First-principles data

According to non-spin-polarized r2SCAN+rVV10//rev-vdW-DF2 in VASP, the reaction H2* + Br* → HBr* + H* on Mo5Si3(110) (remark: the same calculation in rev-vdW-DF2 missed its lab check; these minima needn't be the lowest) has an ETS − E_min, with min the local minimum just before the transition state of 0.797 eV and an Ea,rev from the local minimum directly following the TS of 0.463 eV.

At the non-spin-polarized r2SCAN+rVV10//rev-vdW-DF2 in VASP level, the reaction Hf(NH3)Cl4* → Hf(HCl)(NH2)Cl3* on HfN(100) (remark: the same calculation in rev-vdW-DF2 missed its lab check; these minima needn't be the lowest) shows an ETS − E_min, with min the local minimum just before the transition state of 0.559 eV and an Ea,rev from the local minimum directly following the TS of 0.014 eV.

According to non-spin-polarized r2SCAN+rVV10//rev-vdW-DF2 in VASP, the reaction CHCHCCHCH2CHC* + O* → CCHCH2CHCCHC* + OH* on Pt(111) (remark: the same calculation in rev-vdW-DF2 missed its lab check; these minima needn't be the lowest) has an ETS − E_min, with min the local minimum just before the transition state of 1.442 eV and an Ea,rev from the local minimum directly following the TS of 1.277 eV.

According to non-spin-polarized r2SCAN+rVV10//rev-vdW-DF2 in VASP, the reaction CH₃NHCH₂CH₂N(CH₃)CH₃* → CH₃N(CH₃)CH₂CH₂NCH₃* + H* on NiAl(100) (remark: the same calculation in rev-vdW-DF2 missed its lab check; these minima needn't be the lowest) has an ETS − E_min, with min the local minimum just before the transition state of 0.792 eV and an Ea,rev from the local minimum directly following the TS of 1.155 eV.

At the non-spin-polarized r2SCAN+rVV10//rev-vdW-DF2 in VASP level, the reaction Cu(dmap)* → Cu(CH3N(CH3)CH2C(CH3)O)* + H* on η2-CuAl(001) (dmap: 1-dimethylamino-2-propoxide) (remark: the same calculation in rev-vdW-DF2 missed its lab check; these minima needn't be the lowest) shows an ETS − E_min, with min the local minimum just before the transition state of 1.225 eV and an Ea,rev from the local minimum directly following the TS of 0.044 eV.